Crystal; Space group; System; Method; Remark; Hole effective mass (harmonic mean over directions) [mₑ]
Ge3SiO8; No. 65; -; r2SCAN; -; 1.291
ZnCdCl4; -; freestanding sheet, biaxial in-plane strain ε = +2.4%; PBE; doubtful; 1.671
PtCdF6; No. 166; -; PBE; doubtful; 5.772
HfTiPb2O6; No. 25; biaxial ε_∥ = -3%, (001) plane; optB88-vdW; doubtful; 0.503